At the DFT (PBE) level, In5AlP6 (space group Pm) (-1% biaxial strain in the (001) plane) shows a volume of 25 Å3/atom.
According to r2SCAN+D3(BJ), matlockite-type CaHBr ((001) in-plane biaxial strain of +2%) has an E_strained − E_unstrained of 3.077 meV/atom and an average in-plane stress (tensile positive) of 1.215 GPa.
At the DFT (PBE) level, ordered Hf0.375Zr0.375Ti0.25O2 (space group C2) shows a minimum first-shell distance around Ti of 1.843 angstrom and a first-shell Ti bond distance (max.) of 1.919 angstrom.
According to PBE+D3, Au1 In1 O1 (space group Cmme) (external pressure of 6 GPa) has a volume of 18 Å3/atom.
According to DFT (PBEsol), AuCu3-type YIn3 (space group Pm-3m) (remark: doubtful) has a Fermi-surface average of vF of 7.439 10⁵ m/s.
At the B3LYP level, Rb2AuCuO2 (space group C2/m) (on the lattice of Cs2AuCuO2) shows a calculated bandgap energy of 2.5 eV.
At the revTPSS level, FeCoPd (space group P3m1) (+2% uniaxial strain along [0001]) shows a net magnetic moment μ of 1.6 μ_B/atom.
According to DFT (PBE), Sn5Ge3Si2 (space group Cm) has a volume of 29 Å3/atom.
According to DFT (r2SCAN), ordered Sn0.5Ge0.5TiO4 (space group P3) (external pressure of 3 GPa) has a volumetric change of -14.89 %.
At the DFT (PBEsol) level, Al3SbAs2 (space group P3m1) shows a volume of 25 Å3/atom.
According to DFT (PBE), ordered Ni2Si0.5Ge0.5 (space group P-6m2) has an average DOS within approximately ±0.2 eV of the Fermi level of 0.582 states/eV per atom.
According to PET-MAD-S 1.6 (machine-learned potential), Mo1 O9 W2 (space group Cmmm) (-2.25% (001) biaxial strain, out-of-plane dimension fixed) has an E_strained − E_unstrained of 22.87 meV/atom and an average in-plane stress (tensile positive) of -11.36 GPa.
According to HSE06@PBE, Be3Zn3S4Se2 (space group Cm) has a calculated bandgap energy of 4.0 eV.
At the rev-vdW-DF2 level, ordered CdSe0.5Te0.5 (space group R-3m) shows a volume of 26 Å3/atom.
According to PET-OMat-S (machine-learned potential), Al1 Cu1 Ga1 (space group R-3m) has a formation enthalpy of -0.1 eV/atom.
At the DFT (PBEsol) level, Zn3PAs (space group Cmme) (at 4 GPa) shows an average DOS within approximately ±0.2 eV of the Fermi level of 0.183 states/eV per atom.
According to GLLB-SC, N4 Sn3 (space group I-43d) has an electron effective mass m* of 0.13 m₀.
At the DFT (PBE) level, ordered Mg0.25Cd0.25Zn0.5O (space group P3m1) (-1% uniaxial deformation along [11-20]) shows an electron effective mass m* of 0.17 m₀.
At the r2SCAN+rVV10 level, a sheet of Bi2ScIn3Sb2Te12 (+3% biaxial strain in its plane) shows a calculated bandgap energy of 0.4 eV.
At the DFT (PBEsol) level, As1 Ca1 S1 Y1 (space group P4/mmm) shows a C33 of 162.3 GPa and a C44 of 38.73 GPa.
At the SevenNet-l3i5 (machine-learned potential) level, Nb1 O6 Sr2 Ti1 (space group P4/mmm) shows a Hill shear modulus of 81.06 GPa, a Hill-averaged Young's modulus of 208.6 GPa, a C11 of 308.7 GPa, a C12 of 95.08 GPa, a C13 of 91.64 GPa and a C33 of 294.2 GPa.
As measured, unstrained Sb2 Se3 (Pnma) has a smallest direct gap of 1.22 eV. At the PBE+D3(BJ) level, Sb2 Se3 (space group Pnma) (+2% uniaxial deformation along [010]) shows a calculated lowest direct bandgap of 0.770 eV.
According to DFT (PBE), Ag1 F5 Li4 (space group R-3m) ((0001) in-plane biaxial strain of +3%) has an E_strained − E_unstrained of 6.351 meV/atom and an average in-plane stress (tensile positive) of 3.751 GPa.
According to DFT (LDA), C2 Nb1 Si1 (space group Pm) has an average DOS within approximately ±0.4 eV of the Fermi level of 0.325 states/eV per atom.
As measured, Ag1 Br1 (Fm-3m) has a bulk modulus of 40.8 GPa (single crystal, 298 K, from single-crystal elastic constants). According to r2SCAN+D3(BJ)+SOC, Ag1 Br1 (space group F-43m) has a bulk elastic modulus of 35 GPa.
According to DFT (PBE), ordered InTe0.5S0.5 (space group R-3m) has a formation enthalpy of -0.3 eV/atom.
According to LAK, CdMnTe2 (space group P3m1) (at 1.5 GPa) has a highest spin magnetic moment among all atomic sites of 4.382 Bohr magnetons.
At the DFT (PBE) level, Hf2 O8 Si1 Zr1 (space group R3m) shows an electron effective mass m* of 1.32 m₀.
According to revTPSS, ordered Mg2Sn0.5Si0.5O4 (space group P3m1) (+1% uniaxial deformation along [0001]) has an electron effective mass m* of 0.40 m₀.
According to WC, ordered Rb0.5Li0.5NbO3 (space group R3) (remark: doubtful) has an electron effective mass m* of 3.32 m₀.
When unstrained Ga1 Sb1 (cubic, F-43m) is measured, the Young's modulus is 76 GPa (298 K). When unstrained Ga1 Sb1 (phase not stated) is measured, the shear modulus is 34.2 GPa (isotropic average). At the DFT (PBEsol) level, Ga1 Sb1 (space group F-43m) (using the InSb cell parameters) shows a Hill shear modulus of 22.09 GPa, a Hill-averaged Young's modulus of 46.10 GPa, a C11 of 41.43 GPa, a C12 of 4.52 GPa, a C44 of 24.91 GPa and a longitudinal sound velocity vl (polycrystalline) of 3.177 km/s.
At the revPBE level, an ultrathin sheet of Mo1 S2 shows a calculated bandgap energy of 1.5 eV.